First-principles data

Task: estimate the r2SCAN result for orthorhombic ThRb5F9 (No. 36).
Answer: Th-site V<sub>zz</sub> -16.3 ×10²¹ V/m², thorium electric field gradient (EFG) asymmetry parameter 0.32, abs(C<sub>Q</sub>) for Th 1225 MHz and highest Th NQR frequency 360 MHz

Task: estimate the r2SCAN+U result for RbMn(SO4)2 (C2/m).
Answer: Rb-site V<sub>zz</sub> -2.85 ×10²¹ V/m², rubidium electric field gradient (EFG) asymmetry parameter 0.16, abs(C<sub>Q</sub>) for Rb 9.21 MHz, highest Rb NQR frequency 4.62 MHz, Mn-site V<sub>zz</sub> -5.62 ×10²¹ V/m² and manganese electric field gradient (EFG) asymmetry parameter 0.17

Q: What does r2SCAN give for CuReF<sub>6</sub> (P-1)?
A: The Cu-site V<sub>zz</sub> is -21.0 ×10²¹ V/m², the copper electric field gradient (EFG) asymmetry parameter is 0.04, the abs(C<sub>Q</sub>) for Cu is 112 MHz, the highest Cu NQR frequency is 56.0 MHz, the Re-site V<sub>zz</sub> is -13.5 ×10²¹ V/m² and the rhenium electric field gradient (EFG) asymmetry parameter is 0.28.

Task: estimate the r2SCAN result for SrMg<sub>2</sub>Hf<sub>2</sub>O<sub>7</sub> (I4/mmm).
Answer: Sr-site V<sub>zz</sub> -2.18 ×10²¹ V/m², strontium electric field gradient (EFG) asymmetry parameter 0.00, abs(C<sub>Q</sub>) for Sr 16.1 MHz, highest Sr NQR frequency 2.68 MHz, Mg-site V<sub>zz</sub> 1.60 ×10²¹ V/m² and magnesium electric field gradient (EFG) asymmetry parameter 0.00